DFT results

When Cl-decorated O vacancy near the interface of amorphous Al2O3 on amorphous InGaZnO4 (d_int = 6.4 Å (in a-InGaZnO4, from interface #1)) is calculated with HSE06 (remark: one site in one model; includes a wider rearrangement of the stack; this method missed its lab check), the +3/+1 trap level above the valence band edge of amorphous InGaZnO4 is 1.02 eV.

We ran HSE06 on an O vacancy with 2 N in place of 2 O beside it near the interface of amorphous SiO2 on amorphous InGaZnO4 (model 2) (6.6 Å into the amorphous InGaZnO4 from interface 1) (remark: one site in one model; the glass itself may hold the carrier; the defect moves or rebonds away from this site; an unsure charge correction; this method missed its lab check) and found that its +3/+2 trap level above the valence band edge of amorphous InGaZnO4 is 2.01 eV.